Calculated properties

r2SCAN gives Cs4RuO4 [C2/m] a V/N of 25 Å^3/atom.
r2SCAN gives CoCuSn6 [R-3] a V/N of 23 Å^3/atom.
r2SCAN predicts that In2TeMoO8 [Cmmm] has a V/N of 12 Å^3/atom.
PET-OMat-S (machine-learned potential) gives ZnCd5S2SeTe3 [Cm] a V/N of 31 Å^3/atom.